We ran r2SCAN on thallium tungsten oxide (Tl2WO4) in P-3m1, #164 (remark: has imaginary modes; without LO-TO splitting) and found that its ω_max(Γ) is 944 cm⁻¹.

When hole carriers in inverse perovskite Sc3InC is calculated with r2SCAN+SOC (remark: The undoped crystal's own electrons and holes change the coefficient by 10 μV/K or more up to 10²⁰ per cm³ at 300 K, up to 10²⁰ at 600 K and up to 10²¹ at 900 K, and the second set's often at heavier doping and lower temperature too. Those values, of which some even have their sign reversed, hang on the overlap, and on giving electrons and holes the same relaxation time. r2SCAN can close a real gap. HSE06 gives these bands no gap), the maximum power factor divided by relaxation time at 300 K is 7.6 ×10¹⁰ W/(m K² s), the maximum power factor divided by relaxation time at 600 K is 23 ×10¹⁰ W/(m K² s) and the maximum power factor divided by relaxation time at 900 K is 31 ×10¹⁰ W/(m K² s).

When EuVO4 in I41/amd is calculated with r2SCAN and HSE06, the ε_inf is 3.89, the ionic contribution to the dielectric constant is 11.2, the real part of the refractive index is 1.97, the double refraction is 0.209, the optical reflectivity at photon energies below E_g is 0.107 and the clamped-ion polarisability is 9.78 Å³ per formula unit.

When MnCr(PO4)2 in P21/m is calculated with r2SCAN+U and HSE06, the low-frequency dielectric constant is 7.9.